Within r2SCAN+rVV10, BaSiO<sub>3</sub> (No. 99) is found to have a net magnetic moment μ of 0.00 μ_B/atom.
The (130) surface of Y7HgS5 (Cmcm) was studied in r2SCAN+rVV10, where its E<sub>vac</sub> − E<sub>F</sub> equals 2.86 eV.